{"formula": "silicon", "sg": "Fd3̄m", "case": "Si-site Zn impurity at the 90-degree Shockley partial dislocation, Burgers vector 1/6⟨112⟩, line along ⟨110⟩, glide plane (111), core structure: glide set, with the double-period reconstruction, one defect per 15.4 Å of line", "xc": "HSE06 on r²SCAN geometries", "remark": "the same calculation in r2SCAN missed its lab check", "binding energy to the dislocation (positive if they attract, Fermi level 0.09 eV above the valence band) [eV]": 1.22, "binding energy to the dislocation (positive if they attract, Fermi level 0.97 eV above the valence band) [eV]": 0.67}